Calculated properties

Task: estimate the r2SCAN meta-GGA result for LiRhS4 in P21/c.
Answer: phonon band center 279 cm⁻¹, θD (from mean phonon frequency) 534 K, max. phononic bandgap width 40 cm⁻¹, ZPVE 51.8 meV per atom and gravimetric heat capacity at constant volume (298 K) 0.534 kJ/(kg K)

Q: What does r2SCAN+rVV10 give for Ga2Se2S in I41md, No. 109?
A: The average phonon frequency of the Ga atoms is 178 cm⁻¹, the average phonon frequency of the Se atoms is 159 cm⁻¹ and the average phonon frequency of the S atoms is 220 cm⁻¹.

Task: estimate the r2SCAN+rVV10 result for SrZnCl4 in I41/a, No. 88.
Answer: average phonon frequency of the Sr atoms 110 cm⁻¹, average phonon frequency of the Zn atoms 151 cm⁻¹ and average phonon frequency of the Cl atoms 167 cm⁻¹

Q: What does r2SCAN meta-GGA give for Zr2Fe in I4/mcm, No. 140?
A: The average phonon frequency of the Zr atoms is 126 cm⁻¹ and the average phonon frequency of the Fe atoms is 159 cm⁻¹.

Task: estimate the r2SCAN meta-GGA result for PbSeO4 (lead(II) selenate) in P21/c, No. 14.
Answer: average phonon frequency of the Pb atoms 66 cm⁻¹, average phonon frequency of the Se atoms 328 cm⁻¹ and average phonon frequency of the O atoms 417 cm⁻¹

Q: What does r2SCAN meta-GGA give for Cu6MnTaSe8 in F-43m, No. 216?
A: The phonon band center is 153 cm⁻¹, the θD (from mean phonon frequency) is 294 K, the max. phononic bandgap width is 50 cm⁻¹, the ZPVE is 28.5 meV per atom and the gravimetric heat capacity at constant volume (298 K) is 0.303 kJ/(kg K).

Task: estimate the r2SCAN meta-GGA result for zircon-type terbium orthoarsenate.
Answer: average phonon frequency of the Tb atoms 145 cm⁻¹, average phonon frequency of the As atoms 342 cm⁻¹ and average phonon frequency of the O atoms 462 cm⁻¹

Task: estimate the r2SCAN+U result for NiSiO3 (nickel metasilicate) in C2/c, No. 15.
Answer: average phonon frequency of the Ni atoms 218 cm⁻¹, average phonon frequency of the Si atoms 591 cm⁻¹ and average phonon frequency of the O atoms 519 cm⁻¹

Q: What does r2SCAN+U give for YCrTiO5 in Pbam, No. 55?
A: The average phonon frequency of the Y atoms is 171 cm⁻¹, the average phonon frequency of the Cr atoms is 330 cm⁻¹, the average phonon frequency of the Ti atoms is 356 cm⁻¹ and the average phonon frequency of the O atoms is 450 cm⁻¹.

Task: estimate the r2SCAN+rVV10 result for Cs2PdAs2 in Cmcm, No. 63.
Answer: average phonon frequency of the Cs atoms 57 cm⁻¹, average phonon frequency of the Pd atoms 117 cm⁻¹ and average phonon frequency of the As atoms 143 cm⁻¹

Q: What does r2SCAN meta-GGA give for Fe2Co3 in I4/mmm, No. 139?
A: The average phonon frequency of the Fe atoms is 237 cm⁻¹ and the average phonon frequency of the Co atoms is 225 cm⁻¹.

Q: What does r2SCAN meta-GGA give for SrTi(BO3)2 in R-3, No. 148?
A: The average phonon frequency of the Sr atoms is 120 cm⁻¹, the average phonon frequency of the Ti atoms is 313 cm⁻¹, the average phonon frequency of the B atoms is 891 cm⁻¹ and the average phonon frequency of the O atoms is 492 cm⁻¹.

Task: estimate the r2SCAN meta-GGA result for ZnBe2Se3 in Cc.
Answer: average phonon frequency of the Zn atoms 156 cm⁻¹, average phonon frequency of the Be atoms 459 cm⁻¹ and average phonon frequency of the Se atoms 168 cm⁻¹

Task: estimate the r2SCAN meta-GGA result for SrVO2(PO4) in P21/c, No. 14.
Answer: average phonon frequency of the Sr atoms 126 cm⁻¹, average phonon frequency of the V atoms 370 cm⁻¹, average phonon frequency of the P atoms 628 cm⁻¹ and average phonon frequency of the O atoms 491 cm⁻¹

Task: estimate the r2SCAN+U result for SrFe2(SO3)4 in P2/m, No. 10.
Answer: average phonon frequency of the Sr atoms 117 cm⁻¹, average phonon frequency of the Fe atoms 238 cm⁻¹, average phonon frequency of the S atoms 498 cm⁻¹ and average phonon frequency of the O atoms 451 cm⁻¹

Q: What does r2SCAN meta-GGA give for CsOsF8 in P4/nmm?
A: The average phonon frequency of the Cs atoms is 58 cm⁻¹, the average phonon frequency of the Os atoms is 210 cm⁻¹ and the average phonon frequency of the F atoms is 354 cm⁻¹.